{"formula": "rhombohedral Ga2SbAs", "sg": "R3m, no. 160", "xc": "DFT (PBEsol)", "formation energy per atom [eV/atom]": -0.19}